{"compound": "Ti(N(CH3)2)2Cl2 adsorbed on Al-terminated Al3Ti(110)", "method": "rev-vdW-DF2", "adsorbate Ti–Cl bond length [Å]": 2.39}